## ZrMoN (P4/nmm), -0.5% uniaxial strain parallel to [110]
GGA-PBEsol results
density of states within about 0.2 eV of the Fermi level: 0.423 states/eV per atom
Drude plasma energy (mean over directions): 5.180 eV
resistivity times mean free path, ρλ (mean over directions): 11.53 10⁻¹⁶ Ω m²
energy relative to the unstrained cell: 0.490 meV/atom
uniaxial stress, positive in tension: -2.401 GPa